Computed values

ordered In0.2Al0.8Sb [Imm2] (at 600 K) was studied in r2SCAN+rVV10, where its median mean free path Λ of thermal energy carriers equals 230 nm, its median group speed of heat-conducting phonon modes equals 2.3 km s⁻¹ and its median lifetime of the phonons responsible for heat conduction equals 100 ps.